Ca on Al's site next to Li on Al's site in wurtzite AlN (space group P63mc) (charge 0, spin 1/2, about C1 symmetry, nucleus: N with 4 Al at 1.88 to 1.90 Å, 3.49 Å from the atom with the most spin) was studied in DD-PBE0 on HSE06 geometries, where its isotropic ¹⁴N hyperfine coupling a equals 5.06 MHz, its axial ¹⁴N hyperfine coupling b (A∥ = a + 2b) equals 1.55 MHz, its quadrupole coupling eQVzz/h of ¹⁴N equals 0.18 MHz and its net spin on the atom (in its Voronoi cell) equals 0.027 electrons.